With PBE, we obtain for Sr4Sn2BiSbP4 (Fmm2) an electronic DOS in a window of about ±0.4 eV centered on the Fermi energy of 0.311 states/eV per atom.